Within r2SCAN with HSE06 band edges, the point defect Bi$_{Ag}$ in orthorhombic AgBiSCl$_{2}$ (space group Cmcm) (in the growth limit that most favours this defect) (remark: further charges may be stable) is found to have a formation energy with Fermi level at valence band top (charge +2) of -1.74 eV and a formation energy with Fermi level at valence band top (charge +1) of -0.06 eV.
The point defect v$_{Al}$ in tetragonal Al$_{2}$MoO$_{6}$ (space group P4$_{2}$/mnm) (in the growth limit that most favours this defect) was studied in r2SCAN with HSE06 band edges, where its formation energy with Fermi level at valence band top (charge +1) equals 4.15 eV, its formation energy with Fermi level at valence band top (charge 0) equals 5.30 eV, its formation energy with Fermi level at valence band top (charge -1) equals 5.77 eV, its formation energy with Fermi level at valence band top (charge -2) equals 6.18 eV and its formation energy with Fermi level at valence band top (charge -3) equals 6.92 eV.